Q: What does r2SCAN give for the 237Np Mössbauer spectrum of KMnNpO6 in P312?
A: The Np isomer shift δ (vs. NpAl2) is -79 mm/s.

Q: What does r2SCAN+U give for NaFeF6 in P42nm?
A: The ⟨q_Bader⟩(Na) is 0.92 e, the ⟨q_Bader⟩(Fe) is 2.32 e and the ⟨q_Bader⟩(F) is -0.54 e.

Task: estimate the r2SCAN result for Fe3Co in I4/mmm.
Answer: electric field gradient Vzz at Co 0.76 ×10²¹ V/m², Co quadrupolar asymmetry parameter ηQ 0.00, magnitude of the Co quadrupole coupling constant 7.70 MHz and highest NQR transition frequency for Co 1.65 MHz

Q: What does r2SCAN give for Cu6 Ni1 Zn12 in R-3?
A: The average atomic basin volume of nickel from Bader analysis is 11.7 Å3, the average atomic basin volume of copper from Bader analysis is 12.7 Å3 and the average atomic basin volume of zinc from Bader analysis is 13.3 Å3.

Task: estimate the r2SCAN+rVV10 result for C5H13N3O4S in P-1.
Answer: E_form -0.53 eV/atom

Task: estimate the r2SCAN result for Ag2 Ba1 Ca2 In2 in R-3m.
Answer: ρλ along the worst axis 97.8 ×10⁻¹⁶ Ω m²

Task: estimate the HSE06 result for Cr1 O8 Sr4 Ta1 in Cmmm.
Answer: calculated band gap 4.34 eV

Q: What does r2SCAN give for Au1 N1 Ti3 in Cmcm?
A: The mean atomic volume is 14.1 Å³ per atom.

Q: What does r2SCAN+rVV10 give for C12H9N3O2S in P-1?
A: The number of 2p electrons per carbon atom in filled states is 2.6, the centroid of the occupied C 2p PDOS (E_VBM = 0) is -5.62 eV, the number of 1s electrons per hydrogen atom in filled states is 0.7, the centroid of the occupied H 1s PDOS (E_VBM = 0) is -6.49 eV, the number of 2p electrons per oxygen atom in filled states is 4.3 and the centroid of the occupied O 2p PDOS (E_VBM = 0) is -6.10 eV.

Q: What does r2SCAN+rVV10 give for Ba4Co2Se4I5 in I4/m?
A: The mean atomic volume is 33.7 Å³ per atom.

Q: What does r2SCAN give for Ga2 Pd3 Y1 in P6_3/mmc?
A: The 4d-projected local density of states at the Fermi level per eV per yttrium atom is 0.56, the 4d-projected local density of states at the Fermi level per eV per palladium atom is 0.24, the 4s-projected local density of states at the Fermi level per eV per gallium atom is 0.065 and the 4p-projected local density of states at the Fermi level per eV per gallium atom is 0.36.

Task: estimate the r2SCAN result for Pd5 Sc6 Si1 in Cmmm.
Answer: CIELAB lightness 69, CIELAB a* 9, b* 18 and CIELAB chroma C* 20